First-principles data

Formula & Symmetry & Method & Magnetisation [T] & Spin polarisation at Fermi level [%] \\
\hline
rhombohedral VCr$_{3}$GaTe$_{8}$ & R3m & r²SCAN+rVV10 & 0.33 & 75 \\